LiAgGa2Te4 (I-4) by GGA-PBEsol -> elastic stiffness coefficient c13 31.84 GPa, elastic stiffness coefficient c33 50.47 GPa, elastic stiffness coefficient c44 20.31 GPa, Voigt-Reuss-Hill Poisson ratio ν_VRH 0.323, longitudinal wave velocity of the polycrystalline aggregate 3.286 km s⁻¹, vt (polycrystal) 1.679 km s⁻¹
GaAl2P2Sb (I-4m2), pressure: 1 GPa by r2SCAN meta-GGA -> lattice parameter a 4.009 angstrom, cell parameter along the c axis 17.07 angstrom, ρ 3.722 g cm⁻³, ⟨dNN⟩ 2.426 angstrom, distance from aluminum to the closest atom in its first coordination shell 2.391 angstrom, longest Al bond length in the first coordination shell 2.594 angstrom
Zr2CoNi (P21/m), (001)-plane biaxial strain: +1% by DFT-LDA -> computed VBM–CBM gap 0.00 eV
Ba2GaSbO6 (Fm-3m) by HSE06 hybrid DFT -> computed VBM–CBM gap 2.09 eV
ZrTi5C6 (P4/mmm) by rMS-RPBEl (remark: doubtful: it includes the strain energy of another functional's geometry) -> enthalpy of formation -0.86 eV/atom
SrCaF4 (P4/mmm) by BEEF-vdW -> computed VBM–CBM gap 6.87 eV
SnPtGe (F-43m), using the SnCoGe cell parameters by HSE06 hybrid DFT -> computed VBM–CBM gap 0.00 eV
InGa4Sb5 (R3m), +2.4% biaxial strain in the (0001) plane, other dimensions held by r2SCAN meta-GGA -> strain energy Es 12.56 meV per atom, mean in-plane stress (negative in compression) 2.635 GPa
LaIrH6 (R-3m), (11-20)-plane biaxial strain: +2.4%, cell clamped out of plane by GGA-PBEsol (remark: without LO-TO splitting) -> highest phonon wavenumber at q = 0 (without LO–TO splitting) 2067 cm-1
Sb2Se2Te (R-3m), under +3% shear between [11-20] and [0001] by mTASK -> computed smallest direct gap 1.055 eV
Hf2RuAl3 (R-3m) by r2SCAN meta-GGA -> electronic DOS in a window of about ±0.2 eV centered on the Fermi energy 0.728 states/eV per atom, polarization-averaged intraband plasma energy 4.029 eV, unscreened plasma energy in the basal plane 3.865 eV, intraband plasma frequency ωp (E ∥ c) 4.339 eV, ρ0λ averaged over transport directions 12.42 10⁻¹⁶ Ω m², product of resistivity and electron mean free path in the ab plane 13.47 10⁻¹⁶ Ω m²
Y2AsN (P4/mmm), at 10 GPa by MACE-MPA-0 (machine-learned potential) -> mean atomic volume 18.5 Å3/atom
La3As2Bi (P-3m1) by GGA-PBEsol -> electronic DOS in a window of about ±0.2 eV centered on the Fermi energy 0.219 states/eV per atom, GH 35.06 GPa, E_VRH 89.02 GPa, elastic stiffness coefficient c11 106.7 GPa, elastic stiffness coefficient c12 35.07 GPa, elastic stiffness coefficient c13 50.06 GPa
Ti3Zn2Al (P4/mmm) by HSE06 hybrid DFT -> mean atomic volume 15.6 Å3/atom
Ba4AsBrCl4 (Cm) by GGA-PBEsol -> vt (polycrystal) 1.742 km s⁻¹, elastic Debye temperature θD 175.6 K
Ni5AuSn6 (R-3) by DFT-LDA -> electronic DOS in a window of about ±0.4 eV centered on the Fermi energy 0.491 states/eV per atom
CsCuCl2 (R-3m) by GGA-PBEsol (remark: without LO-TO splitting) -> highest phonon wavenumber at q = 0 (without LO–TO splitting) 428 cm-1
BeZnCd4Se6 (Cm) by r2SCAN meta-GGA -> harmonic mean of the directional hole effective masses 0.332 m0
antiperovskite La3InO (Pm-3m), pressure: 0.5 GPa by WC -> electronic DOS in a window of about ±0.2 eV centered on the Fermi energy 0.637 states/eV per atom
BaSr3S4 (P4/mmm) by GGA-PBEsol -> elastic stiffness coefficient c13 18.11 GPa, elastic stiffness coefficient c33 117.0 GPa, elastic stiffness coefficient c44 23.28 GPa, Voigt-Reuss-Hill Poisson ratio ν_VRH 0.244, longitudinal wave velocity of the polycrystalline aggregate 4.888 km s⁻¹, vt (polycrystal) 2.846 km s⁻¹
titanium monofluoride (R-3m), (0001)-plane biaxial strain: -1% by DFT-LDA -> computed VBM–CBM gap 0.00 eV
Ta5Fe (P4/mmm), (100)-plane biaxial strain: -2.4% by GGA-PBEsol (remark: without LO-TO splitting) -> highest phonon wavenumber at q = 0 (without LO–TO splitting) 237 cm-1
SnSi6C (P3m1), pressure: 5 GPa by GGA-PBEsol -> volumetric strain -4.981 %
K2PbSeTe (P21/m) by GGA-PBEsol -> bulk modulus 14 GPa
Mg2GeSiSb4 (I-4) by DFT-LDA -> mean atomic volume 29.8 Å3/atom
chalcopyrite AGS (I-42d), (110)-plane biaxial strain: -3% by r2SCAN meta-GGA -> lowest Γ-point phonon frequency excluding acoustic modes (imaginary reported as negative) 24.54 cm-1
Ge3SiO8 (R-3) by r2SCAN meta-GGA -> enthalpy of formation -1.81 eV/atom
Sr2AsBr (R-3m), (0001)-plane biaxial strain: +2.4% by HSE06 hybrid DFT -> computed smallest direct gap 2.073 eV
HfV3N4 (Pmm2) by GGA-PBEsol -> lowest Γ-point phonon frequency excluding acoustic modes (imaginary reported as negative) 181.2 cm-1, electron-phonon coupling parameter 0.474, electron mean free path at 300 K 2.788 nm
KMgSbCl6 (P312) by r2SCAN meta-GGA -> low-frequency dielectric constant 9.4
ScSbS2 (C2/c) by r2SCAN meta-GGA -> mean atomic volume 23.8 Å3/atom
CsHSe3 (P21) by WC -> mean atomic volume 29.8 Å3/atom